DFT results

crystal  symmetry  case  theory  result
Al5P2As3  I-4m2  at 1.5 GPa  GFN1-xTB (tight binding)  volume 21.1 Å³/atom
TiVAl6  P4/mmm  -  r²SCAN+SOC  formation energy -0.39 eV/atom
BaSr₂Mg  P4/mmm  -  BLYP  density of states within about 0.2 eV of the Fermi level 1.347 states/eV per atom; mean Fermi velocity 2.626 10⁵ m/s
Pd₈Ga  I4/mmm  -  HSE  volume 14.8 Å³/atom